{"compound": "monoclinic Ti2Am3NaSb2O14", "space_group": "C2/m, monoclinic", "method": "r2SCAN shifted to the HSE06 gap", "refractive index for 589 nm light polarised at an angle of 16° to the a-axis": 2.18, "refractive index along the b axis at 589 nm": 2.45, "principal index of refraction at λ = 589 nm with vibration direction 51° from c": 2.50}
{"compound": "triclinic MnKAs2O7", "space_group": "P-1, triclinic", "method": "r2SCAN+U shifted to the HSE06 gap", "principal index of refraction at λ = 589 nm with vibration direction 23° from c": 1.73, "refractive index for 589 nm light polarised at an angle of 39° to the a-axis": 1.82, "index of refraction at 27° to the b-axis for a wavelength of 589 nm": 1.85}
{"compound": "C10H14CoN4O8", "space_group": "P-1", "method": "r2SCAN+rVV10 shifted to the HSE06 gap", "index of refraction at 36° to the b-axis for a wavelength of 589 nm": 1.49, "refractive index for 589 nm light polarised at an angle of 39° to the a-axis": 1.81, "principal index of refraction at λ = 589 nm with vibration direction 53° from c": 1.92}
{"compound": "triclinic C12H8AgN3O5", "space_group": "P-1, triclinic", "method": "r2SCAN+rVV10 shifted to the HSE06 gap", "refractive index for 589 nm light polarised at an angle of 49° to the a-axis": 2.66, "refractive index for 589 nm light polarised at an angle of 42° to the a-axis": 1.45, "principal index of refraction at λ = 589 nm with vibration direction 40° from c": 2.08}